First-principles data

AlSbO4 [Cmmm], holes by r2SCAN with spin–orbit coupling -> Seebeck coefficient (1e+18 cm⁻³ doping, 900 K) 685 μV K⁻¹, Seebeck coefficient (1e+19 cm⁻³ doping, 900 K) 487 μV K⁻¹, Seebeck coefficient (1e+20 cm⁻³ doping, 900 K) 293 μV K⁻¹, Seebeck coefficient (1e+21 cm⁻³ doping, 900 K) 127 μV K⁻¹
K2S3 [Cmc21], electrons by HSE06 with spin–orbit coupling -> Seebeck coefficient (1e+18 cm⁻³ doping, 900 K) -635 μV K⁻¹, Seebeck coefficient (1e+19 cm⁻³ doping, 900 K) -437 μV K⁻¹, Seebeck coefficient (1e+20 cm⁻³ doping, 900 K) -244 μV K⁻¹, Seebeck coefficient (1e+21 cm⁻³ doping, 900 K) -78 μV K⁻¹
Zn3Al2S6 [R3], holes by r2SCAN with spin–orbit coupling -> Seebeck coefficient (1e+18 cm⁻³ doping, 900 K) 738 μV K⁻¹, Seebeck coefficient (1e+19 cm⁻³ doping, 900 K) 539 μV K⁻¹, Seebeck coefficient (1e+20 cm⁻³ doping, 900 K) 342 μV K⁻¹, Seebeck coefficient (1e+21 cm⁻³ doping, 900 K) 152 μV K⁻¹
cubic pyrochlore Ti2Bi2O7, electron carriers by r2SCAN with spin–orbit coupling -> Seebeck coefficient (1e+18 cm⁻³ doping, 900 K) -797 μV K⁻¹, Seebeck coefficient (1e+19 cm⁻³ doping, 900 K) -599 μV K⁻¹, Seebeck coefficient (1e+20 cm⁻³ doping, 900 K) -401 μV K⁻¹, Seebeck coefficient (1e+21 cm⁻³ doping, 900 K) -205 μV K⁻¹
Bi3O5 [P-1], holes by HSE06 with spin–orbit coupling -> Seebeck coefficient (1e+18 cm⁻³ doping, 900 K) 752 μV K⁻¹, Seebeck coefficient (1e+19 cm⁻³ doping, 900 K) 553 μV K⁻¹, Seebeck coefficient (1e+20 cm⁻³ doping, 900 K) 355 μV K⁻¹, Seebeck coefficient (1e+21 cm⁻³ doping, 900 K) 154 μV K⁻¹
Sr4Bi2O [P21/m], electrons by HSE06 with spin–orbit coupling -> Seebeck coefficient (1e+18 cm⁻³ doping, 900 K) -111 μV K⁻¹, Seebeck coefficient (1e+19 cm⁻³ doping, 900 K) -148 μV K⁻¹, Seebeck coefficient (1e+20 cm⁻³ doping, 900 K) -97 μV K⁻¹
monoclinic VInO4 [C2/m], electron carriers by HSE06 with spin–orbit coupling -> Seebeck coefficient (1e+18 cm⁻³ doping, 900 K) -759 μV K⁻¹, Seebeck coefficient (1e+19 cm⁻³ doping, 900 K) -560 μV K⁻¹, Seebeck coefficient (1e+20 cm⁻³ doping, 900 K) -362 μV K⁻¹, Seebeck coefficient (1e+21 cm⁻³ doping, 900 K) -163 μV K⁻¹
ordered Ga0.25Al0.75N [Pm], p-type transport by r2SCAN with spin–orbit coupling -> Seebeck coefficient (1e+18 cm⁻³ doping, 900 K) 808 μV K⁻¹, Seebeck coefficient (1e+19 cm⁻³ doping, 900 K) 610 μV K⁻¹, Seebeck coefficient (1e+20 cm⁻³ doping, 900 K) 413 μV K⁻¹, Seebeck coefficient (1e+21 cm⁻³ doping, 900 K) 223 μV K⁻¹
RhAsTe [P213], p-type transport by r2SCAN with spin–orbit coupling (remark: The undoped crystal's own electrons and holes change the coefficient by 10 μV/K or more up to 10¹⁸ per cm³ at 600 K and up to 10¹⁹ at 900 K, and the second set's often at heavier doping and lower temperature too. Those values hang on the gap, and on giving electrons and holes the same relaxation time. r2SCAN usually makes a gap too narrow. HSE06 gives these bands a gap of 0.96 eV) -> Seebeck coefficient (1e+18 cm⁻³ doping, 900 K) 225 μV K⁻¹, Seebeck coefficient (1e+19 cm⁻³ doping, 900 K) 373 μV K⁻¹, Seebeck coefficient (1e+20 cm⁻³ doping, 900 K) 306 μV K⁻¹, Seebeck coefficient (1e+21 cm⁻³ doping, 900 K) 134 μV K⁻¹
SnHgCu2Se2S2 [Fmm2], p-type transport by r2SCAN with spin–orbit coupling (remark: The undoped crystal's own electrons and holes change the coefficient by 10 μV/K or more up to 10¹⁹ per cm³ at 300 K, up to 10²⁰ at 600 K and up to 10²⁰ at 900 K, and the second set's often at heavier doping and lower temperature too. Those values, of which some even have their sign reversed, hang on the gap, and on giving electrons and holes the same relaxation time. r2SCAN usually makes a gap too narrow. HSE06 gives these bands a gap of 0.54 eV) -> Seebeck coefficient (1e+18 cm⁻³ doping, 900 K) -61 μV K⁻¹, Seebeck coefficient (1e+19 cm⁻³ doping, 900 K) -37 μV K⁻¹, Seebeck coefficient (1e+20 cm⁻³ doping, 900 K) 171 μV K⁻¹, Seebeck coefficient (1e+21 cm⁻³ doping, 900 K) 161 μV K⁻¹
TiZrBa2O6 [Fm-3m], electron carriers by HSE06 with spin–orbit coupling -> Seebeck coefficient (1e+18 cm⁻³ doping, 900 K) -751 μV K⁻¹, Seebeck coefficient (1e+19 cm⁻³ doping, 900 K) -553 μV K⁻¹, Seebeck coefficient (1e+20 cm⁻³ doping, 900 K) -356 μV K⁻¹, Seebeck coefficient (1e+21 cm⁻³ doping, 900 K) -169 μV K⁻¹
WSr2O5 [C2/c], p-type transport by HSE06 with spin–orbit coupling -> Seebeck coefficient (1e+18 cm⁻³ doping, 900 K) 752 μV K⁻¹, Seebeck coefficient (1e+19 cm⁻³ doping, 900 K) 554 μV K⁻¹, Seebeck coefficient (1e+20 cm⁻³ doping, 900 K) 357 μV K⁻¹, Seebeck coefficient (1e+21 cm⁻³ doping, 900 K) 172 μV K⁻¹
IrLaGe3 [I4mm], p-type transport by HSE06 with spin–orbit coupling -> Seebeck coefficient (1e+18 cm⁻³ doping, 900 K) 2 μV K⁻¹, Seebeck coefficient (1e+19 cm⁻³ doping, 900 K) 2 μV K⁻¹, Seebeck coefficient (1e+20 cm⁻³ doping, 900 K) 2 μV K⁻¹, Seebeck coefficient (1e+21 cm⁻³ doping, 900 K) 3 μV K⁻¹
rocksalt RbCl [Fm-3m], p-type transport by HSE06 with spin–orbit coupling -> Seebeck coefficient (1e+18 cm⁻³ doping, 900 K) 902 μV K⁻¹, Seebeck coefficient (1e+19 cm⁻³ doping, 900 K) 704 μV K⁻¹, Seebeck coefficient (1e+20 cm⁻³ doping, 900 K) 505 μV K⁻¹, Seebeck coefficient (1e+21 cm⁻³ doping, 900 K) 309 μV K⁻¹
HgCu2SiTe2Se2 [C2], electron carriers by HSE06 with spin–orbit coupling -> Seebeck coefficient (1e+18 cm⁻³ doping, 900 K) -452 μV K⁻¹, Seebeck coefficient (1e+19 cm⁻³ doping, 900 K) -287 μV K⁻¹, Seebeck coefficient (1e+20 cm⁻³ doping, 900 K) -147 μV K⁻¹
Sr3TeS2 [P-3m1], p-type transport by HSE06 with spin–orbit coupling -> Seebeck coefficient (1e+18 cm⁻³ doping, 900 K) 592 μV K⁻¹, Seebeck coefficient (1e+19 cm⁻³ doping, 900 K) 394 μV K⁻¹, Seebeck coefficient (1e+20 cm⁻³ doping, 900 K) 202 μV K⁻¹, Seebeck coefficient (1e+21 cm⁻³ doping, 900 K) 75 μV K⁻¹
MgSn(BO3)2 [R-3], electrons by r2SCAN with spin–orbit coupling -> Seebeck coefficient (1e+18 cm⁻³ doping, 900 K) -608 μV K⁻¹, Seebeck coefficient (1e+19 cm⁻³ doping, 900 K) -411 μV K⁻¹, Seebeck coefficient (1e+20 cm⁻³ doping, 900 K) -221 μV K⁻¹, Seebeck coefficient (1e+21 cm⁻³ doping, 900 K) -81 μV K⁻¹
SnRb2As2 [Ibam], electron carriers by r2SCAN with spin–orbit coupling -> Seebeck coefficient (1e+18 cm⁻³ doping, 900 K) -743 μV K⁻¹, Seebeck coefficient (1e+19 cm⁻³ doping, 900 K) -552 μV K⁻¹, Seebeck coefficient (1e+20 cm⁻³ doping, 900 K) -358 μV K⁻¹, Seebeck coefficient (1e+21 cm⁻³ doping, 900 K) -172 μV K⁻¹
BaSb2F12 [P-1], p-type transport by r2SCAN with spin–orbit coupling (remark: The holes are so heavy that they may hop rather than move in bands, which the calculation assumes) -> Seebeck coefficient (1e+18 cm⁻³ doping, 900 K) 930 μV K⁻¹, Seebeck coefficient (1e+19 cm⁻³ doping, 900 K) 732 μV K⁻¹, Seebeck coefficient (1e+20 cm⁻³ doping, 900 K) 534 μV K⁻¹, Seebeck coefficient (1e+21 cm⁻³ doping, 900 K) 336 μV K⁻¹
AgRb2PS4 [P-1], electron carriers by r2SCAN with spin–orbit coupling -> Seebeck coefficient (1e+18 cm⁻³ doping, 900 K) -710 μV K⁻¹, Seebeck coefficient (1e+19 cm⁻³ doping, 900 K) -511 μV K⁻¹, Seebeck coefficient (1e+20 cm⁻³ doping, 900 K) -314 μV K⁻¹, Seebeck coefficient (1e+21 cm⁻³ doping, 900 K) -126 μV K⁻¹
K3B12H12Br [R-3m], electron carriers by HSE06 with spin–orbit coupling -> Seebeck coefficient (1e+18 cm⁻³ doping, 900 K) -532 μV K⁻¹, Seebeck coefficient (1e+19 cm⁻³ doping, 900 K) -336 μV K⁻¹, Seebeck coefficient (1e+20 cm⁻³ doping, 900 K) -154 μV K⁻¹
GaSr6N5 [P63/mcm], electron carriers by HSE06 with spin–orbit coupling -> Seebeck coefficient (1e+18 cm⁻³ doping, 900 K) -502 μV K⁻¹, Seebeck coefficient (1e+19 cm⁻³ doping, 900 K) -309 μV K⁻¹, Seebeck coefficient (1e+20 cm⁻³ doping, 900 K) -135 μV K⁻¹
half-Heusler SnIrNb, electron carriers by HSE06 with spin–orbit coupling -> Seebeck coefficient (1e+18 cm⁻³ doping, 900 K) -589 μV K⁻¹, Seebeck coefficient (1e+19 cm⁻³ doping, 900 K) -397 μV K⁻¹, Seebeck coefficient (1e+20 cm⁻³ doping, 900 K) -211 μV K⁻¹, Seebeck coefficient (1e+21 cm⁻³ doping, 900 K) -91 μV K⁻¹
Zn2OS [I-42d], electron carriers by r2SCAN with spin–orbit coupling -> Seebeck coefficient (1e+18 cm⁻³ doping, 900 K) -427 μV K⁻¹, Seebeck coefficient (1e+19 cm⁻³ doping, 900 K) -235 μV K⁻¹, Seebeck coefficient (1e+20 cm⁻³ doping, 900 K) -86 μV K⁻¹